Calculated properties

r2SCAN predicts that BaPt2Zn (space group R-3m) has a volume-normalized absorption cross section of a small nanosphere in water (400–700 nm) of 20 μm²/μm³ and a volume-normalized absorption cross section of a small nanosphere in water (700–1350 nm) of 6.6 μm²/μm³. r2SCAN+rVV10 predicts that C13H10BrNO2 (space group P-1) has a C–H nearest-neighbor distance of 1.08 Å, a C–N nearest-neighbor distance of 1.16 Å, a C–O nearest-neighbor distance of 1.22 Å, a NN C–C separation of 1.38 Å and a C–Br nearest-neighbor distance of 1.90 Å. r2SCAN+rVV10 gives Cu3BrCl3 (space group P63/m) a volume magnetization μ0M of 0.028 T and a spin polarisation at the Fermi level of -20 %. r2SCAN gives Ag5Au2Ga2 (space group C2/m) an ε″ (interband, 0.5 eV) of 90, an ε″ (interband, 0.75 eV) of 45, an ε″ (interband, 1 eV) of 33, an ε″ (interband, 1.25 eV) of 24, an ε″ (interband, 1.5 eV) of 15 and an ε″ (interband, 2 eV) of 9.9. r2SCAN+rVV10 predicts that Cs2OsCl4F2 (space group I4/mmm) has a ΔHf of -1.89 eV/atom. r2SCAN+rVV10 gives Na3Ba2SrBiSb2 (space group Amm2) an electron effective mass along [100] of 0.17 m_e, a b-axis electron effective mass of 0.85 m_e and an electron effective mass along [001] of 0.94 m_e. r2SCAN+U gives Zn2MnSiO6 (space group P21) a net magnetization of 0.30 μB per atom. r2SCAN gives Cu2InSi (space group P21/m) a Cu–Si nearest-neighbor distance of 2.40 Å and a Cu–In nearest-neighbor distance of 2.73 Å. r2SCAN predicts that Ca3MgAg2 (space group P4/mmm) has a modulus of rigidity (G) of 14.3 GPa, an E-modulus of 37.6 GPa, a ν of 0.31, a ρ of 3.68 g/cm^3, an incompressibility K of 33.3 GPa and an A^U of 0.52. r2SCAN gives Ta2Nb5Mo (space group I4/mmm) a Mo NQCC (absolute value) of 0.624 MHz and a maximum molybdenum nuclear quadrupole resonance (NQR) frequency of 0.187 MHz. r2SCAN predicts that LaYGe2 (space group Pmc21) has a Ge 4s electron count per atom (filled states) of 1.3, a normalized first moment of the occupied Ge 4s projected density of states about EF of -8.52 eV, a Ge 4p electron count per atom (filled states) of 2.8 and a normalized first moment of the occupied Ge 4p projected density of states about EF of -2.59 eV. r2SCAN predicts that Sr3LaCd4 (space group P4/mmm) has a Fermi-level DOS projected onto Sr 4d orbitals (per eV per Sr atom) of 0.74, a Fermi-level DOS projected onto La 5d orbitals (per eV per La atom) of 0.98, a Fermi-level DOS projected onto La 4f orbitals (per eV per La atom) of 0.15 and a Fermi-level DOS projected onto Cd 4d orbitals (per eV per Cd atom) of 0.007. r2SCAN predicts that ScPaS3 (space group Cmcm) has a CBM effective mass of 4.00 m_e. r2SCAN+rVV10 gives VO2(IO3) (space group Cc) a ΔHf of -1.36 eV/atom. r2SCAN+U gives vanadium(III) oxyfluoride (VOF) (space group P21) a bulk modulus B0 of 169 GPa. r2SCAN predicts that TiPd3Au (space group P-1) has a mean net atomic charge of Ti from Bader analysis of 1.58 e, a mean net atomic charge of Pd from Bader analysis of -0.34 e and a mean net atomic charge of Au from Bader analysis of -0.56 e. r2SCAN shifted to the HSE06 gap gives W2O3(PO4)2 (space group Pnma) a direct optical absorption onset E_onset at 1 μm⁻¹ of 4.13 eV, a computed absorption threshold measured from the band-gap energy of 0.15 eV, a direct optical absorption onset E_onset at 10 μm⁻¹ of 4.55 eV, an α at 589 nm (direct transitions only) of 0.00 per μm and a theoretical maximum power conversion efficiency of a 0.5 μm thick solar cell from direct absorption of 0.0 %. r2SCAN predicts that Ta3Mn (space group P4/mmm) has a total DOS at the Fermi energy calculated with SOC of 0.62 per eV per atom and an E_coh (SOC) of 6.47 eV/atom. r2SCAN gives copper(II) phosphate (Cu3(PO4)2) (space group P-1) a splitting between the top valence band and the next same-spin band of 0.29 eV. r2SCAN predicts that Ba2LuNpO6 (space group Fm-3m) has a volume per atom of 16.1 Å³/atom. r2SCAN + SOC predicts that ordered RbNa0.5Li0.5O (space group Ibam) has a valence-band spin-splitting energy of 0.00 meV, a valence-band spin-splitting coefficient α of 0.00 eV Å, a conduction band spin-splitting energy of 0.00 meV and a k-linear conduction-band spin-splitting coefficient of 0.00 eV Å. r2SCAN predicts that Sr2IrCu3Sn4 (space group P-4m2) has a ΔHf of -0.37 eV/atom. r2SCAN gives NbIr5Al4 (space group P4/mmm) a total DOS at the Fermi energy calculated with SOC of 0.18 per eV per atom and an E_coh (SOC) of 6.23 eV/atom. r2SCAN gives NiRh9Ir2 (space group P4/mmm) a Fermi-level DOS projected onto Ni 3d orbitals (per eV per Ni atom) of 1.07, a Fermi-level DOS projected onto Rh 4d orbitals (per eV per Rh atom) of 1.05 and a Fermi-level DOS projected onto Ir 5d orbitals (per eV per Ir atom) of 1.08.